{"formula": "zincblende gallium arsenide", "case": "silicon dopant on an arsenic site adjacent to a gallium antisite on the arsenic site, charge 0, spin 1/2, about C1 symmetry, nucleus: Ga with 3 Ga at 2.39 to 2.52 Å, part of the defect and with the most spin", "xc": "PBEsol on HSE06 geometries", "remark": "sensitive to the k-mesh; rough, as it's sensitive to the k-mesh; the isotropic part lacks core polarization", "⁶⁹Ga isotropic hyperfine coupling [MHz]": -25.1, "anisotropic part (A∥ − a_iso)/2 of the ⁶⁹Ga hyperfine interaction [MHz]": 55.9}